DFT results

formula, functional, enthalpy of formation [eV per atom]
arsenopyrite (iron arsenic sulfide), r2SCAN, -0.4